First-principles data

Within GGA-PBEsol, the band of the antisymmetric C-H stretch of CH3 bonded to C (2 modes per cell) at the reacting site after the step Si-H* + Si(nPr)Cl3 → Si-Si(nPr)Cl2* + HCl on H-saturated Si(100)-2×1 (two H per dimer, one on each Si) (in-plane cell area of 1.2 nm²) (remark: the product may have lower forms) is found to have an average bond length for the stretching mode of 1.104 Å. The band of the O-H stretch of hydrogen-bonded OH bonded to Si (the highest in wavenumber of 3 such; one mode per cell) at the reacting site before the step O-H* + O-Hf(C5H5)(NMe2)2* → (O)2Hf(C5H5)(NMe2)* + HNMe2 (earlier: HfCp(NMe2)3 binds at O-H and loses NMe2 as HNMe2) on OH-terminated amorphous SiO2 (4.1 OH nm⁻²) (in-plane cell area of 1.5 nm²) was studied in GGA-PBEsol (remark: one small patch, and a learned potential made the glass), where its average bond length for the stretching mode equals 0.995 Å. The band of the symmetric N-H stretch of NH2 bonded to Si (one mode per cell) at the reacting site before the step N-HfCl3* + NH3 → N-HfCl2(NH2)* + HCl (earlier: HfCl4 binds at N-H and loses Cl as HCl) on β-Si3N4(0001) with 6.0 NH2 and 6.0 NH per nm² (1.5 nm² cell) was studied in GGA-PBEsol, where its average bond length for the stretching mode equals 1.019 Å. The band of the Si-N stretch of NH2 bonded to Si (mixed with the motion of the slab's own bonds; antisymmetric Si-N stretch of NH bonded to two Si; 3 modes per cell) on amorphous Si2N2O with 1.7 NH2, 3.4 OH and 3.4 NH per nm² (1.2 nm² cell) was studied in r²SCAN+rVV10 (remark: one small patch, and a learned potential made the glass), where its average bond length for the stretching mode equals 1.703 Å, its Cartesian IFC between the bonded atoms in the bond direction equals 23.6 eV/Å² and its assigned motion's contribution to the vibrational band equals 31 %. The band of the Hf-O stretch of OH bonded to Hf (one mode per cell) at the reacting site before the step (O)2HfCl2* + H2O → (O)2HfCl(OH)* + HCl (earlier: HfCl4 binds at O-H and loses Cl as HCl, then the grafted group loses Cl as HCl to another O-H) on hydroxylated m-HfO2(-111) surface (OH coverage: 2.3 nm⁻² terminal, 2.3 nm⁻² bridging) (in-plane cell area of 1.3 nm²) was studied in rev-vdW-DF2, where its average bond length for the stretching mode equals 2.002 Å.